{"compound": "pristine (100) surface of TiN", "system": "trichloro(cyclopentadienyl)hafnium adsorbed, slab cell with a surface area of 1.16 nm²", "method": "r2SCAN+rVV10", "shortest Hf–N distance between the molecule and the surface (Hf in the molecule, N in the surface) [Å]": 2.13, "shortest Cl–Ti distance between the molecule and the surface (Cl in the molecule, Ti in the surface) [Å]": 2.51, "maximum adsorption-induced Hf–Cl bond stretching in the molecule [%]": 9, "Bader net charge of the adsorbate [e]": -0.52}